When the gas-phase reaction Ru(CO)4(PMe3) → Ru(CO)3(PMe3) + CO is calculated with CCSD(T)//PBE0-D3(BJ), the enthalpy of bond dissociation at 298 K is 138.0 kJ mol⁻¹.

We ran r2SCAN+rVV10 on polar orthorhombic (Pca21) Hf0.5Zr0.5O2 with Co on 6.25% of the cation sites and compensating vacancies on 3.12% of the O sites (stress-free, one quasi-random Hf15Zr15Co2O62 cell, uniform polarization reversal with oxygen crossing the cation planes, through Pbcm) and found that its average relative displacement of anions and cations on polarization reversal is 0.751 angstrom and its average dynamical charge per anion along the switching path is -1.99 e.

We ran r2SCAN+rVV10 on a shorted capacitor of tetragonal (P4mm) PbTiO3 (001) between SrO-ended SrNbO3(001) electrodes (17 cation planes thick, ending in TiO2, cubic perovskite SrNbO3 strained to fit the film, abrupt single-domain model) (remark: not checked against measurements) and found that its out-of-plane strain at the film center relative to bulk with the same in-plane lattice parameters is -1.8 % and its bulk value of the average out-of-plane cation–anion polar shift is 0.41 angstrom.

We ran ωB97M-V//r2SCAN+rVV10 on the reaction SiHCl3(g) → SiCl3* + H* (dissociative adsorption; SiCl3 goes to the C atom and H to the Si atom) at an atom of a step's edge and a top atom bonded to it (bare Si and bare C) on otherwise hydrogen-terminated 4H-SiC(000-1) surface with steps one bilayer high (2.62 nm² surface cell) (remark: r2SCAN+rVV10 missed its lab check on barriers) and found that its activation energy from the adsorbed state is 0.30 eV, its transition state energy with respect to the isolated reactants is -0.34 eV, its Ea,rev is 3.08 eV and its ΔE‡_overall, largest rise from any state to a subsequent one is 0.30 eV.

We ran DFT (r2SCAN) on polar orthorhombic (Pca21) Hf0.5Zr0.5O2 with Fe on 6.25% of the cation sites and compensating vacancies on 1.56% of the O sites (fully relaxed Hf15Zr15Fe2O63 supercell, one special quasi-random structure) (remark: not checked against measurements) and found that its mean optical dielectric constant is 4.95.

We ran hybrid DFT (HSE06) on a-In-Ga-O (In:Ga = 1:2) containing an O_i defect (where at net charge 0 the defect is a peroxide dumbbell, its two O ends bound to Ga at 1.88/2.12 Å and 2.00/2.01 Å respectively) (remark: a learned potential made the glass; not checked against measurements, and a related check on crystals missed; a single hole may be bound too weakly; one site in one model; includes a lasting rearrangement of the glass) and found that its (0/-) CTL below the CBM is 1.50 eV, its (-/2-) CTL below the CBM is 1.52 eV, its (0/-) CTL above the VBM is 1.53 eV and its (-/2-) CTL above the VBM is 1.52 eV.

We ran RPBE//rev-vdW-DF2 on AlH2(CH3) adsorbed on Al-terminated theta-CuAl2(001) (remark: the same calculation in rev-vdW-DF2 missed its lab check on binding energies) and found that its Gibbs adsorption energy within the harmonic approximation at 200 °C and 10 Pa is -0.19 eV, its Gibbs adsorption energy within the harmonic approximation at 300 °C and 10 Pa is 0.08 eV and its Gibbs adsorption energy within the harmonic approximation at 400 °C and 10 Pa is 0.33 eV.

When the gas-phase reaction SiH3Me → SiH3 + Me is calculated with PBE0-D3(BJ), the enthalpy of bond dissociation at 298 K is 359.3 kJ mol⁻¹ and the molar reaction entropy Δ_rS_m at 298 K and 1 bar is 156 J/(mol K).

We ran DFT (PBEsol) on Mn replacing Ga (Mn_Ga) in hexagonal gallium nitride (neutral charge state, spin magnetic moment 4 μB) (remark: from a small supercell, whose images affect the defect strongly) and found that its d(Mn–N) for the 3 closest N atoms is 1.95 angstrom and its distance between Mn and its 4th closest N neighbour is 1.97 angstrom.

We ran r2SCAN+rVV10 + transition-state theory with a kT/h prefactor on a two-Si-backed N dangling-bond trap near Si3N4 on polar-face GaN (4.8 Å into the amorphous Si3N4 from interface 2, the N face, (000-1), of GaN against Si3N4, total charge 0, reaction: N• + H2 → N-H + H) (remark: one path at one site in one model; not checked against measurements) and found that its zero-point-corrected log10 of the reverse reaction rate in s⁻¹ at 125 °C is 7.3 and its zero-point-corrected log10 of the reverse reaction rate in s⁻¹ at 400 °C is 9.9.

When a Ga atom (neighbours O at 1.83, 1.93, 1.93, 2.00 and 2.09 Å; nearest metal In at 3.06 Å; 4.19 Å from the defect) at interstitial H (charge 0; as H on metal; nearest metals Zn at 1.7 Å, Ga at 1.9 Å, In at 2.9 Å, Ga at 3.1 Å and In at 3.1 Å) in amorphous In-Ga-Zn oxide (In:Ga:Zn = 2:2:1) is calculated with LAK on r2SCAN geometries (remark: a learned potential made the glass; the structure isn't a minimum in HSE06; this form is never the stable one in HSE06), the s contribution to the local spin moment in the PAW sphere is -0.002 electrons, the p-orbital spin population in the atom's PAW sphere is -0.001 electrons and the d spin density integrated over the atom's PAW sphere is 0.001 electrons.

When the gas-phase dissociative ionization e⁻ + Se(SiMe3) → Se + SiMe3⁺ + 2 e⁻ is calculated with B2GP-PLYP-D3(BJ)//ωB97X-D3(BJ) (remark: not checked against measurements), the thermochemical threshold Eth(0 K) is 9.59 eV.